First-principles data

HCN in Imm2 by optB86b-vdW => E_f 0.3 eV atom⁻¹